Computed values

Task: estimate the DFT-r2SCAN result for tetragonal CaRuO$_{4}$ in I4$_{1}$/amd (-1% biaxial strain in the (001) plane).
Answer: total magnetic moment per atom 0.00 μB/atom

Task: estimate the BEEF-vdW result for tetragonal TlMnOSe in P4/nmm.
Answer: total magnetic moment per atom 0.97 μB/atom